DFT results

Si adatom on W(100) by transition-state theory on r2SCAN+rVV10 (remark: this method missed its lab check on barriers; the slab's magnetism may be an artefact; the prefactor is assumed, and may be tenfold off) -> kex per path, adatom ↔ surface atom (T = 25 °C) 5.9e-29 s⁻¹, kex per path, adatom ↔ surface atom (T = 100 °C) 1.1e-20 s⁻¹, kex per path, adatom ↔ surface atom (T = 250 °C) 3.1e-11 s⁻¹, kex per path, adatom ↔ surface atom (T = 400 °C) 5.4e-06 s⁻¹
a single Zn adatom on Al(110) by transition-state theory on PBEsol with r2SCAN+rVV10's prefactor (remark: the same calculation in r2SCAN+rVV10 missed its lab check on barriers; the prefactor is assumed, and may be tenfold off) -> kex per path, adatom ↔ surface atom (T = 25 °C) 530000 s⁻¹, kex per path, adatom ↔ surface atom (T = 100 °C) 1.2e+07 s⁻¹, kex per path, adatom ↔ surface atom (T = 250 °C) 4.5e+08 s⁻¹, kex per path, adatom ↔ surface atom (T = 400 °C) 3.3e+09 s⁻¹
lone Al adatom on 1.5% biaxially compressed Au(111) by transition-state theory on RPBE with r2SCAN+rVV10's prefactor (remark: not checked against measurements; the prefactor is assumed, and may be tenfold off; only a scale, as the barrier is under 3 kT) -> kex per path, adatom ↔ surface atom (T = 100 °C) 1.9e+11 s⁻¹, kex per path, adatom ↔ surface atom (T = 250 °C) 4.4e+11 s⁻¹, kex per path, adatom ↔ surface atom (T = 400 °C) 7.1e+11 s⁻¹